Calculated properties

amorphous In-Ga oxide (In:Ga = 1:2), Ga atom (bonded to 4 O; 3.70 Å from the defect) at an O vacancy holding one H (charge -1; as H on metal; the missing O was bonded to 3 Ga; nearest metals Ga at 1.9 Å, Ga at 2.1 Å, Ga at 2.4 Å, Ga at 2.7 Å and Ga at 3.4 Å) by HSE06 on r2SCAN geometries (remark: such values missed their lab check; a learned potential made the glass; it may ionize in a larger cell; metals trap two of the electrons, and in HSE06 such forms are almost never as stable as charge +1) → NQCC C_Q for Ga-71 -11.8 MHz